Simulation summary

amorphous SiO$_{2}$ surface bearing 4.1 OH groups per nm², MoO2Cl2 adsorbed on a full inhibitor layer of (diethylamino)trimethylsilane (bound by SiMe3(NEt2) + H* → SiC3H9* + C4H11N; 2.8 per nm²), 1.45 nm² supercell | r2SCAN+rVV10 (remark: one patch of a glass that a learned potential made; the slab has a lower form) | d$_{min}$(Mo_molecule–H_inhibitor): 2.97 Å | z(Mo, precursor) − z(top heavy atom, undisturbed layer): 0.5 Å | net Bader charge of the adsorbed molecule: -0.01 e